We ran PET-OMat-S (machine-learned potential) on normal spinel NiAl2O4 (-1.5% uniaxial strain parallel to [110]) and found that its E_strained − E_unstrained is 1.580 meV/atom and its stress along the uniaxial loading direction (positive for tension) is -3.484 GPa.
When monoclinic Li2ZrO3 (C2/c, No. 15) (under biaxial strain of -0.5% in the (001) plane) is calculated with PBE, the E_strained − E_unstrained is 0.365 meV/atom and the mean in-plane normal stress in the tension-positive convention is -1.067 GPa.
When MgSiN2 (R3m, No. 160) (under biaxial strain of -1.5% in the (0001) plane) is calculated with PBE, the E_strained − E_unstrained is 6.235 meV/atom and the mean in-plane normal stress in the tension-positive convention is -6.036 GPa.
When a freestanding sheet of PbZnSe2 (biaxial strain ε∥ = +4.5%) is calculated with PBE, the E_strained − E_unstrained is 30.90 meV/atom and the avg. in-plane σ2D (tension > 0) is 2.837 N/m.